The reaction C5H13O2Si* + H2O → C5H14O3Si + H* at a full inhibitor layer of trimethoxy(propyl)silane (bound by Si(nPr)(OMe)3 → SiC5H13O2* + CH2O* + ½ H2; 2.0 per nm²) on clean (110) surface of molybdenum (in-plane cell area 1.54 nm²) was studied in optB88-vdW//r2SCAN+rVV10 (remark: r2SCAN+rVV10 missed its lab check on layers' densities and losses), where its E(adsorbed products) − E(separated reactants) equals -0.14 eV, its energy of the separated products relative to the separated reactants equals 0.64 eV, its ΔEr for non-interacting reactants going to non-interacting products, with the surface annealed equals 0.24 eV and its desorption energy of the gaseous by-product equals 0.79 eV.
The reaction [C3H8N]* + Hf(NMe2)4 → NMe2* + [C3H8N]Hf(NMe2)3* (Hf(NMe2)4 = tetrakis(dimethylamido)hafnium) at a full inhibitor layer of trimethylamine (bound by NMe3 → C3H8N* + ½ H2; 3.2 per nm²) on bare Ru(0001) (1.57 nm² cell) was studied in rev-vdW-DF2//r2SCAN+rVV10 (remark: not checked against measurements), where its E(adsorbed products) − E(separated reactants) equals 0.87 eV.
Within optB88-vdW//rev-vdW-DF2, the reaction CoCp(CO)2* → Co(cyclo[CCHCHCHCH])(CO)2* + H* on Co/Si-terminated CoSi(100) (remark: this method puts whole depositions too far uphill) is found to have an energy change of the surface reaction, each species adsorbed on its own of -0.17 eV.
Within RPBE//rev-vdW-DF2, the reaction CH3F* → CH3* + F* on Si-terminated NbSi2(10-12) (remark: not checked against measurements) is found to have an energy change of the surface reaction, each species adsorbed on its own of -1.98 eV.
Within r2SCAN on r2SCAN+rVV10 geometries, the reaction Ti-O + NH3 → Ti-NH2 + H-O of one molecule with one Ti-O bond in amorphous TiO2 network (attack at the Ti of one TiO6 unit, 1.92 Å bond taken as typical, leaving O shared by 3 Ti at 97° and 155° to this bond) (remark: the same calculation in r2SCAN+rVV10 missed its lab check on reaction energies; a learned potential made the glass; other bonds change too; the search is unsure in glasses with a metal; the attacked bond doesn't fully break) is found to have a reaction energy relative to the gas-phase molecule and the pristine glass (negative = exothermic) of 1.48 eV.
Within r2SCAN+rVV10//rev-vdW-DF2, cleavage of hydrogen from surface-bound CH3CHCH2, with CH3CHCH and H both staying adsorbed, on tetragonal MoSi2(112) terminated by silicon (remark: not checked against measurements) is found to have an energy change of the surface reaction, each species adsorbed on its own of 0.07 eV.
Within rev-vdW-DF2, HCHO* ⟶ CH2* + O* at the Si-terminated (011) facet of PtSi (lattice constants b < a < c) (remark: not checked against measurements; the surface itself rearranges) is found to have an energy change of the surface reaction, each species adsorbed on its own of 0.21 eV.
The reaction WF6 → WF5* + F* at a full inhibitor layer of acetic acid (bound by AcOH + OH* → C2H3O2* + H2O; 3.4 per nm²) on amorphous SiO2 surface with an OH density of 4.1 nm⁻² (in-plane cell area 1.45 nm²) was studied in HSE06-D3(BJ)//r2SCAN+rVV10 (remark: not checked against measurements; one patch of a glass that a learned potential made; other bonds change too; the slab has a lower form), where its E(adsorbed products) − E(separated reactants) equals -0.14 eV.